Simulation summary

Task: estimate the r²SCAN result for a (110)-oriented surface of CdGaNO in Pca2₁, #29 (slab thickness = 8.9 Å).
Answer: γ_surf 1.6 J m⁻²

Task: estimate the r²SCAN result for the (110) surface of BiGaSe3 in P21/m (13.9 Å film).
Answer: γ_surf 0.2 J m⁻²